compound	symmetry	case	functional	remark	result
HfSnPtSe6	R3	2D sheet, 1 layer	HSE06+D3(BJ)	doubtful: it includes the strain energy of another functional's geometry	formation energy -0.60 eV/atom
NbW3Co4Ge4	Pm	-	r2SCAN	-	average nearest-neighbor distance around Co (CN = 4) 2.322 Å
AgIn3P2Se2	P-4m2	substitutional tellurium on the phosphorus site, 1 in 8	HSE06	doubtful: it includes the strain energy of another functional's geometry	substitution energy 0.93 eV
Co3NiO8	R-3m	-	HSE06	-	total magnetic moment per atom 0.25 μ_B/atom
Zr2Ag3	P4/nmm	(100) surface, 5.2 Å film	mBEEF	doubtful: it includes the strain energy of another functional's geometry	surface energy σ 1.48 J m-2
Ga3PAs2	C222	neutral phosphorus vacancy, 24-atom cell, from the pure elements	r2SCAN	-	E_form 3.69 eV
IrSnTe4	C2/m	(010) surface, 4.1 Å film	r2SCAN	-	theoretical VBM–CBM gap 0.00 eV
Hg2NbF6	P-31m	-	r2SCAN	-	cell parameter a 4.981 Å; c 7.000 Å; ρ 6.714 g/cm³; mean NN distance 2.122 Å; shortest nearest-neighbor distance 1.906 Å
PbSnSe2(001) surface	P4/nmm	12.1 Å film	PBEsol	-	ionisation energy 3.94 eV
V3CoNi2Si3	P3m1	-	MACE-MPA-0 (machine-learned potential)	without LO-TO splitting	ω_max(Γ) 336 cm-1
Nb4B2SnGe(11-20) surface	P-6m2	8.2 Å film	r2SCAN	-	mean NN distance 2.338 Å; vertical distance between the film's topmost and bottommost nuclei 6.734 Å; shortest nearest-neighbor distance 2.167 Å
Zr3Ti3NiSb2	P31m	neutral titanium vacancy, 27-atom cell	r2SCAN	-	electronic density of states near the Fermi level (within about 0.4 eV) 0.897 states/eV per atom